Calculated properties

When L12 Al₃Ti (space group Pm3̄m) ((001)-plane biaxial strain: +1.5%) is calculated with MACE-MPA-0 (machine-learned potential), the volume is 16 Å³/atom.
When IrCo2PdGa4 (space group C2/m) (R-3m order) is calculated with PBEsol+DMFT, the largest lasting moment of a d shell in the paramagnet is 0.551 μB, the largest instantaneous moment of a d shell is 1.453 μB and the mass enhancement of the quasiparticles is 1.804.
When SnZnAgNaS₄ (space group I4̄) ((100)-plane biaxial strain: +3%) is calculated with PBEsol, the volume is 23 Å³/atom.
We ran r²SCAN+D3(BJ) on Ti₂N₂O (space group P3̄m1) and found that its mean electron mass is 0.68 m_e.